Q: What does r2SCAN+rVV10 give for a neutral titanium vacancy in Nb2TiGe2 (space group P4/mbm) (30-atom supercell, elemental reference states) (remark: doubtful: it includes the strain energy of another functional's geometry)?
A: The defect formation enthalpy ΔH_f is 3.1 eV.

Q: What does r2SCAN+rVV10 give for Pb substituting for Ga (2-fold site) in FeGa3 (space group P42/mnm) (8.33% Pb)?
A: The cell spin magnetic moment is 1 μB and the largest local spin magnetic moment μ_spin is 0.772 μB.

Task: estimate the AM05 result for the (11-20) surface of Y2BiTe (space group R-3m) (8.7 Å film).
Answer: workfunction 3.1 eV

Q: What does r2SCAN give for a tin atom occupying an aluminum lattice site (next to 2 As and 2 P) in Al2Ga4P3As3 (space group Pm) (substitution level 1/4)?
A: The a is 6.872 angstrom, the b is 3.987 angstrom, the cell length c is 9.670 angstrom, the average bond length at the dopant site (4 nearest neighbors) is 2.598 angstrom and the atomic volume change ΔΩ/Ω_0 is 2.530 %.

Task: estimate the r2SCAN result for GaAl2As2Sb (space group P1).
Answer: a 4.129 angstrom, b 7.154 angstrom and cell length c 10.92 angstrom

Q: What does HSE06 give for a (0 0 1) slab of TaVO4 (space group P21/c) (film thickness 10.0 Å)?
A: The largest local spin magnetic moment μ_spin is 1.658 μB.

Task: estimate the r2SCANh result for MoNiF6 (space group R-3) (remark: doubtful).
Answer: theoretical largest E_g near the Fermi energy 1.705 eV

Q: What does vdW-DF-cx give for ZrIn2Se3 (space group P21/m)?
A: The theoretical E_LUMO − E_HOMO is 0.000 eV.

Task: estimate the HSEsol result for a (100) film of In5Nb2 (approximately 10 Å thick, with Zn on the outermost In sites).
Answer: workfunction 4.1 eV

Q: What does HSE06 give for a (010) film of IrGa2O6 (about 10 Å thick (on the ordered crystal's own axes), with Se for the outermost O)?
A: The net magnetization is 0.1 μ_B/atom.

Task: estimate the HSE06 result for NiPd3Fe2 (space group C2/m).
Answer: DOS within ~0.2 eV of E_F 0.283 states/eV per atom, spin polarization around the Fermi energy -35.13 % and largest local spin magnetic moment μ_spin 3.619 μB

Q: What does PBEsol give for Al3CaGe (space group P1)?
A: The a is 4.149 angstrom, the b is 4.366 angstrom and the cell length c is 6.270 angstrom.